TiHf2NbO8 [P2] by SCAN → maximum spin magnetic moment on a single atom 0.506 μ_B